Calculated properties

crystal, case, functional, remark, result
melt-quenched amorphous InGaZnO4 (quench rate 3 K/ps), "Ga atom (with a share of the trapped electrons; neighbours O at 1.85, 1.90 and 1.90 Å; nearest metal Zn at 2.71 Å; 1.59 Å from the defect) at an O vacancy (charge 0; the missing O was bonded to 1 In, 1 Ga and 1 Zn; nearest metals Ga at 1.6 Å, Zn at 1.6 Å, In at 1.9 Å, Ga at 3.5 Å and Ga at 3.6 Å)", r2SCAN ΔSCF, not checked against measurements; a learned potential made the glass, "Ga 2p chemical shift in binding energy, referenced to the average of all Ga sites in the defect-free film -0.13 eV"
wurtzite GaN, "substitutional Ca impurity at the Ga site neighboring a substitutional S impurity at the N site, charge 0, atom: Ga with 3 N at 1.91 to 1.93 Å and 1 S at 2.23 Å, 2.2 Å from the defect", PBEsol ΔSCF on r2SCAN geometries, "such values missed their lab check, which had only other elements", ΔBE(Ga 2p) vs. defect-free bulk 0.35 eV